Relaxed structures from a DFT study of the aqueous cleavage of the Si-O bond of Si(OSiH3)(OH)2-OSiH3 (a cluster model of SiO2) by acid hydrolysis with H3O⁺; 4 further explicit waters

They can include metastable forms and fragments. Learned potentials proposed many of the starting structures.

The reactants' complex (19 H, 9 O and 3 Si atoms, charge +1, singlet), relaxed in B3LYP-D4 in a continuum of water:
31
pbc="F F F"
O -1.831 -0.103 0.398
Si -0.374 0.321 0.974
O 0.785 -0.764 0.585
O 0.096 1.754 0.327
Si 1.103 3.02 0.726
O -0.488 0.533 2.574
Si -0.088 0.141 4.123
O 0.098 -3.299 -0.036
O -1.001 2.06 -2.278
O -1.591 -1.888 -1.655
O 2.1 -0.383 -1.792
O -0.131 -0.233 -3.026
H -1.871 -0.707 -0.383
H 2.599 0.449 -1.814
H 1.224 3.866 -0.48
H 0.51 3.792 1.842
H 2.427 2.49 1.126
H 0.437 1.352 4.794
H 0.945 -0.923 4.12
H -1.302 -0.336 4.825
H -0.297 -3.862 0.65
H 0.549 -1.72 0.455
H 0.819 -3.826 -0.417
H -1.969 2.126 -2.268
H -0.729 2.057 -1.336
H -1.04 -2.552 -1.173
H -2.315 -2.374 -2.08
H 1.762 -0.469 -0.869
H 0.801 -0.283 -2.58
H -0.71 -0.923 -2.558
H -0.517 0.686 -2.775

The products' complex (19 H, 9 O and 3 Si atoms, charge +1, singlet), relaxed in B3LYP-D4 in a continuum of water:
31
pbc="F F F"
O -0.1 1.875 -0.177
Si 1.022 0.87 -0.848
O 1.444 -0.174 0.336
O 2.266 1.763 -1.368
Si 3.555 1.976 -2.375
O -1.471 -1.767 -1.523
Si -3.114 -1.6 -1.683
O 1.316 0.477 2.988
O -2.19 1.051 1.404
O -1.001 -0.75 2.702
O 0.464 0.028 -2.117
O -0.189 -2.307 0.786
H 0.562 -1.702 0.567
H 1.498 0.138 1.273
H 3.819 3.428 -2.475
H 3.245 1.422 -3.714
H 4.739 1.285 -1.811
H -3.342 -1.106 -3.058
H -3.798 -2.901 -1.48
H -3.648 -0.622 -0.7
H -0.752 -1.462 2.021
H 1.984 0.097 3.582
H 1.251 1.415 3.232
H -1.49 1.372 0.784
H -2.901 0.705 0.841
H -0.131 -0.298 2.936
H -0.322 2.701 -0.634
H -1.549 -0.028 2.174
H -0.271 -0.62 -1.969
H -1.09 -2.085 -0.663
H 0.195 -3.179 0.97

An intermediate (19 H, 9 O and 3 Si atoms, charge +1, singlet), relaxed in B3LYP-D4 in a continuum of water:
31
pbc="F F F"
O -0.938 -2.712 -0.777
Si -0.322 -1.29 -0.223
O 0.76 -1.283 1.046
O -1.186 0.084 -0.39
Si -1.592 1.301 -1.414
O 0.807 -1.086 -1.476
Si 1.095 -1.884 -2.894
O 1.469 2.567 0.793
O 0.633 0.961 2.56
O -2.146 0.734 2.644
O -1.737 -1.6 1.393
O 2.289 1.191 -1.125
H -1.695 -3.083 -0.301
H 1.686 -1.324 0.759
H -3.068 1.349 -1.532
H -1.102 2.583 -0.855
H -0.994 1.085 -2.754
H -0.126 -1.937 -3.734
H 1.578 -3.263 -2.639
H 2.147 -1.119 -3.605
H 1.788 1.983 -0.033
H 0.715 3.111 0.501
H 1.129 1.931 1.544
H 0.721 0.073 2.125
H 1.174 0.933 3.365
H -1.196 0.957 2.761
H -2.507 0.665 3.541
H -1.439 -2.228 2.07
H -1.944 -0.754 1.883
H 1.761 0.367 -1.274
H 2.241 1.688 -1.958

An intermediate (19 H, 9 O and 3 Si atoms, charge +1, singlet), relaxed in B3LYP-D4 in a continuum of water:
31
pbc="F F F"
O -1.379 -1.335 -0.212
Si -0.448 -0.054 0.25
O 0.073 1.036 -0.857
O -1.974 1.029 0.517
Si -2.477 1.688 2.001
O -0.114 0.197 1.84
Si 0.575 -0.502 3.166
O -3.238 1.723 -1.573
O 3.276 0.103 0.093
O 1.025 -1.168 0.084
O 2.229 0.322 -2.437
O 1.318 -2.331 -2.273
H -2.336 -1.192 -0.227
H 0.85 0.811 -1.422
H -2.721 0.596 2.961
H -3.739 2.384 1.671
H -1.474 2.647 2.5
H 0.155 0.293 4.342
H 0.106 -1.9 3.307
H 2.052 -0.481 3.046
H -3.747 0.981 -1.939
H 1.995 -0.611 -2.63
H -2.628 1.985 -2.282
H 4.069 -0.445 0.195
H 3.202 0.292 -0.869
H -2.482 1.312 -0.337
H 1.933 -0.718 0.183
H 1.918 -3.094 -2.313
H 2.395 0.746 -3.293
H 1.081 -1.701 -0.764
H 0.508 -2.615 -2.726

An intermediate (19 H, 9 O and 3 Si atoms, charge +1, singlet), relaxed in B3LYP-D4 in a continuum of water:
31
pbc="F F F"
O -2.559 -0.34 -1.244
Si -1.247 0.135 -0.373
O -1.356 1.874 -0.991
O 0.263 0.056 -0.975
Si 1.476 -0.796 -1.679
O -1.166 -1.645 0.234
Si -2.064 -2.984 -0.302
O 0.692 -1.971 1.885
O 2.625 2.267 0.496
O 0.774 3.172 -1.222
O -1.412 0.679 1.186
O 1.213 0.692 2.282
H -2.946 0.291 -1.868
H -0.468 2.434 -1.066
H 1.597 -0.383 -3.096
H 2.737 -0.498 -0.963
H 1.193 -2.25 -1.608
H -1.471 -4.125 0.429
H -1.887 -3.149 -1.757
H -3.482 -2.809 0.066
H 1.449 -2.458 1.521
H -0.384 -1.825 0.92
H -2.047 2.445 -0.615
H 1.025 -1.062 2.1
H 3.244 1.686 0.027
H 1.469 2.852 -0.578
H 0.655 4.117 -1.038
H 1.324 0.982 3.201
H -1.705 0.022 1.836
H 0.287 0.912 2.044
H 2.171 1.681 1.148
